## cubic Cu [Fm-3m], atomic sulfur adsorbed on the (111) surface, unreconstructed, with the A step (close-packed, with a square microfacet), on the vicinal (557) surface with terraces 12.4 Å wide, one S per 7.6 Å of step, with S in the terrace's middle, in an hcp hollow, bonded to 3 Cu of the terrace
DFT (PBEsol) results
height relative to the unrelaxed terrace: 1.62 Å
shortest S-Cu interatomic distance: 2.19 Å

## Ru [P63/mmc], solute Si on the (0001) surface, unreconstructed, with the A step (close-packed, with a square microfacet), on the vicinal (01-19) surface with terraces 10.5 Å wide on average, between A and B steps in turn, one Si per 8.1 Å of step, with Si in place of a top-layer Ru atom in the terrace's middle
DFT (PBEsol) results
height relative to the unrelaxed terrace: -0.10 Å
shortest Si-Ru interatomic distance: 2.57 Å

## cubic Ag [Fm-3m], atomic chlorine adsorbed on the (111) surface, unreconstructed, with the A step (close-packed, with a square microfacet), on the vicinal (557) surface with terraces 14.1 Å wide, one Cl per 8.6 Å of step, with Cl in the terrace's middle, bonded to 2 Ag of the terrace
DFT (PBEsol) results
height relative to the unrelaxed terrace: 2.02 Å
shortest Cl-Ag interatomic distance: 2.52 Å

## cubic Mo [Im-3m], Co solute atom at the (110) surface, unreconstructed, with the step along [1-11], on the vicinal (5 4 -1) surface with terraces 11.5 Å wide, one Co per 8.1 Å of step, with Co as an adatom on the terrace
DFT (PBEsol) results
height relative to the unrelaxed terrace: 1.58 Å
shortest Co-Mo interatomic distance: 2.29 Å